{"compound": "β-Si3N4(0001) functionalized with NH2 at 6.0/nm² and NH at 6.0/nm²", "system": "band of the rock of NH2 bonded to Si (2 modes per cell) at the reacting site after the step N-H* + Mo(NtBu)2(NMe2)2 → N-Mo(NtBu)2(NMe2)* + HNMe2, 1.5 nm² per periodic cell", "method": "rev-vdW-DF2", "remark": "not checked against measurements; the product may have lower forms", "IR band intensity per simulation cell (electric field along the surface normal) [km/mol]": 0.4}
{"compound": "amorphous In-Ga-Zn-O (In:Ga:Zn = 1:3:2)", "system": "hydroxyl's O at interstitial H (charge +1)", "method": "r²SCAN with a full core hole", "remark": "such values missed their lab check; a learned potential made the glass; some sites include a lasting rearrangement of the glass", "O K-edge absorption onset averaged over the 3 sites bonded to 1 Ga and 2 Zn (0.25 Mb threshold, 1 eV broadening, calibrated to the measured ZnO peak) [eV]": 534.12, "O K-edge absorption onset averaged over the 6 sites bonded to 1 In and 1 Ga (0.25 Mb threshold, 1 eV broadening, calibrated to the measured ZnO peak) [eV]": 533.54, "4-site average of the K-shell photoabsorption threshold E_th of O in a coordination environment of 1 In, 1 Ga and 1 Zn (0.25 Mb crossing, 1 eV smearing, calibrated to the experimental ZnO peak position) [eV]": 533.64, "O K-edge absorption onset averaged over the 3 sites bonded to 1 In and 1 Zn (0.25 Mb threshold, 1 eV broadening, calibrated to the measured ZnO peak) [eV]": 533.47, "O K-edge absorption onset averaged over the 5 sites bonded to 1 In and 2 Zn (0.25 Mb threshold, 1 eV broadening, calibrated to the measured ZnO peak) [eV]": 533.41, "mean O K-edge centroid energy for 35 sites (528–548 eV window, 1 eV broadening, calibrated against the experimental ZnO peak) [eV]": 539.43}
{"compound": "isolated Sb atom on a suspended pristine InSe monolayer", "system": "at its most stable site", "method": "r²SCAN+rVV10", "distance from the sheet's mid-plane [Å]": 0.00, "Q_B(Sb) [e]": -0.54, "Hirshfeld magnetic moment of Sb [μB]": 0.58, "total magnetisation [μB]": 1, "shortest antimony–indium distance [Å]": 2.69}
{"compound": "nitrided SiO2 on the (0001) and (000-1) faces of 4H-SiC", "system": "O atom (bonded to 2 Si at 1.61 to 1.63 Å with an angle of 171°; 2.7 Å from the defect's centre; 1.4 Å into the amorphous SiO2 from the interface at the C face (000-1) of 4H-SiC) at a C dangling bond (backed by three Si) with added F (charge 0; 0.2 Å into the 4H-SiC from the interface at the C face (000-1) of 4H-SiC) in a stack", "method": "PBEsol ΔSCF on HSE06 geometries", "remark": "atoms' shifts narrowly missed their lab check; one small model of the interface", "ΔBE(O 1s) vs. the interior mean of defect-free amorphous SiO2 [eV]": -0.54, "O 1s binding energy shift due to initial-state effects, relative to the line averaged over the interior of the amorphous SiO2 before the defect is introduced [eV]": -0.11, "final-state shift ΔE_FS(O 1s) vs. the mean line inside a-SiO2 without the defect [eV]": -0.43}
{"compound": "hydroxylated α-Al2O3(0001) surface bearing 15.3 bridging OH per nm²", "system": "reaction O-H* + (O)2Zr(NMe2)2* → (O)3Zr(NMe2)* + HNMe2 (later ligand exchange; following O-H* + Zr(NMe2)4 → O-Zr(NMe2)3* + HNMe2 and then O-H* + O-Zr(NMe2)3* → (O)2Zr(NMe2)2* + HNMe2; the grafted Zr is bonded to two O and one OH of the surface), A_cell = 1.37 nm²", "method": "rev-vdW-DF2//r²SCAN+rVV10", "remark": "not checked against measurements", "E(separated products) − E(initial state) [eV]": 0.07, "ΔE to the adsorbed products (before desorption) [eV]": -0.90, "energy of desorption of the volatile reaction product [eV]": 0.97}
{"compound": "Ge", "space_group": "Fd-3m, No. 227", "system": "platinum replacing germanium at the Shockley partial of 90° character, Burgers vector 1/6⟨112⟩, line along ⟨110⟩, glide plane (111), core structure: glide set, with the single-period reconstruction, one defect per 16.1 Å of line", "method": "DFT (r2SCAN)", "nearest-neighbor distance of Pt in bulk, q = 0 [Å]": 2.40, "Löwdin charge of Pt in the bulk, charge state 0 [e]": 0.40, "relaxation volume Ω_rel in the bulk for charge state 0 [Å^3]": -1.4}
{"compound": "formation of [Ce(C3H2O4)(OH)(H2O)4]⁺(aq) from [Ce(C3H3O4)(OH)(H2O)6]²⁺(aq) with release of H⁺ and 2 H2O into solution", "system": "ligand, in any protonation state: malonate", "method": "ωB97M-V/C-PCM//B3LYP-D4 with no outer waters and a literature proton hydration energy", "remark": "the same calculation in ωB97M-V/SMD missed its lab check", "pK_a at 25 °C": -3.5}
{"compound": "trigonal YOF", "system": "Pd_Y, atoms exchanged with reservoirs of the pure elements", "method": "hybrid DFT (HSE06)", "remark": "a hybrid suits this metal reservoir poorly; not checked against measurements", "ΔE_f(q = -3) with the Fermi energy at the VBM [eV]": 21.59}